DFT results

aqueous acid attack by H3O⁺ on cluster-modeled GaP (Ga(OH)2(H2O)-PH2) with hydrolytic Ga-P bond rupture, 1 further explicit water, etchant at 1 mol/L, hydrolysis
functional: ωB97M-V/C-PCM//B3LYP-D4
remark: this method missed its lab check; the metal has fewer neighbors than in many solids, so may react far more easily than its film; the metal may hold too few waters; with so few waters the separated reactants lie too high, so the etchant seems too reactive; ωB97M-V's barriers on metals are below measured ones
Gibbs free energy barrier at 25 °C (largest rise from the reactants or any preceding minimum): 68.6 kJ mol⁻¹
log10 of the Eyring rate constant per bond (s⁻¹) at 25 °C and 1 M etchant: 0.8